First-principles data

Q: What does HISS give for ScFePt2 (C2/m)?
A: The volume is 15.6 Å³ per atom.